Computed values

a-Al2O3/a-InGaZnO4 stack, O atom (bonded to 3 Al at 1.75 to 2.02 Å; 2.8 Å from the defect's centre; 3.1 Å into the amorphous Al2O3 from the interface) at an O vacancy (charge 0; 2.0 Å into the amorphous Al2O3 from the interface) in a stack; HSE06 (remark: one small model of the interface; includes a wider rearrangement of the stack); intrinsic-atomic-orbital (IAO) charge of O (ground state): -0.90 e
Ruddlesden-Popper Ba4Zr3O10, stress-free, space group Cmce, the ideal Ruddlesden-Popper cell's axes a ≤ b; PBEsol (remark: its symmetry isn't settled); lattice constant a: 4.182 Å; lattice constant b: 4.182 Å; lattice constant c: 29.983 Å; volume per formula unit: 262.23 Å³